SiCl<sub>3</sub>CH<sub>3</sub>* → CH<sub>3</sub>* + SiCl<sub>3</sub>* on Si-terminated NbSi<sub>2</sub>(10-12) was studied in optB88-vdW//rev-vdW-DF2 (remark: not checked against measurements), where its ΔE of reaction with adsorbates at infinite separation equals -0.44 eV.